First-principles data

Compound & Space group & Method & Remark & Formation energy per atom [eV per atom] \\
\hline
AgBeAs & No. 194 & r2SCAN+D4 & - & 0.04 \\
ordered HgS0.5Se0.25Te0.25 & No. 8 & DFT (r2SCAN) & - & -0.12 \\
La2YCu3O6 & No. 12 & SOGGA & doubtful: it includes the strain energy of another functional's geometry & -2.30 \\
NaLiS & No. 129 & PBEsol+D3(BJ) & - & -1.36 \\